Computed values

When IrNiCu (P3m1) is calculated with GGA-PBEsol, the calculated band-gap energy is 0.00 eV. We ran HSE06@PBE on the (100) surface plane of anatase hafnium dioxide (4.0 Å thick) and found that its calculated band-gap energy is 5.93 eV. When bulk HfO2 (monoclinic, P21/c) is measured, the band gap is 5.8 eV. When θ-aluminium oxide is calculated with r²SCAN, the calculated band-gap energy is 5.47 eV. Experiment gives it a band gap of 7.4 eV (θ). When Ti3NbAl2C2 (P3m1) is calculated with GGA-PBE, the calculated band-gap energy is 0.00 eV. We ran DFT-LDA on Sc3InN4 (P21/m) and found that its calculated band-gap energy is 0.78 eV. When a two-dimensional structure of ZnSnBr6 (R3) (1L nanosheet) is calculated with HSE06@PBE, the calculated band-gap energy is 3.10 eV. When the (11-20) surface plane of SnSi3 (P3m1) (slab thickness 6.0 Å, H-passivated) is calculated with r²SCAN, the calculated band-gap energy is 2.31 eV. When RbAuC2N2 (R-3) is calculated with PBE+D3, the calculated band-gap energy is 3.36 eV.